Computed values

Within MS-B86bl, the (100) surface plane of tetragonal Pt2La2Ca [P4/mbm] (7.9 Å film) is found to have a density of states within about 0.2 eV of the Fermi energy of 0.939 states/eV per atom.

The (010) surface plane of monoclinic Ga2Zn3Ag3 [C2/m] (5.1 Å film) was studied in LDA, where its density of states within about 0.2 eV of the Fermi energy equals 0.313 states/eV per atom.

The (001) surface plane of orthorhombic Zn2AuLa [Cmcm] (13.5 Å film) was studied in r2SCAN+D3(BJ)-ATM, where its density of states within about 0.2 eV of the Fermi energy equals 0.663 states/eV per atom.

Within AM05, the (100) surface plane of tetragonal Ag2Pd5La [I4/mmm] (10.4 Å film) (remark: doubtful) is found to have a density of states within about 0.2 eV of the Fermi energy of 0.321 states/eV per atom.

A two-dimensional structure of monoclinic VTeSe4 [C2/m] (1 layer) was studied in LDA, where its density of states within about 0.2 eV of the Fermi energy equals 0.499 states/eV per atom, its spin polarization near the Fermi level equals 90.84 % and its largest on-site spin moment equals 1.168 μ_B.

The (110) surface plane of orthorhombic AuPt3 [Pmmm] (6.9 Å film) was studied in WC (remark: doubtful), where its density of states within about 0.2 eV of the Fermi energy equals 1.547 states/eV per atom.

The (10-11) surface plane of rhombohedral Ag4Au [R-3m] (7.4 Å film) was studied in HSE12s, where its density of states within about 0.2 eV of the Fermi energy equals 0.234 states/eV per atom.

The (110) surface plane of tetragonal PdIrLa2 [P4/mmm] (7.6 Å film) was studied in r2SCAN+SOC, where its density of states within about 0.2 eV of the Fermi energy equals 0.545 states/eV per atom.

The (0001) surface of BaMo3Se3 [P63/m] (11.2 Å film) was studied in r2SCAN+D3(BJ)-ATM, where its density of states within about 0.2 eV of the Fermi energy equals 0.506 states/eV per atom.

Within vdW-DF-cx, the (110) surface plane of tetragonal Au4PtSc5 [P4/mmm] (4.7 Å film) (remark: doubtful) is found to have a density of states within about 0.2 eV of the Fermi energy of 0.949 states/eV per atom.

Within r2SCAN+SOC, the (100) surface of MgHfBi [P4/nmm] (8.7 Å film) is found to have a density of states within about 0.2 eV of the Fermi energy of 0.377 states/eV per atom.

A (010)-oriented slab of Pd4InSb3 (about 11 Å thick (on the ordered crystal's own axes), with Bi for the outermost Sb) was studied in r2SCAN (remark: doubtful), where its density of states within about 0.2 eV of the Fermi energy equals 0.481 states/eV per atom.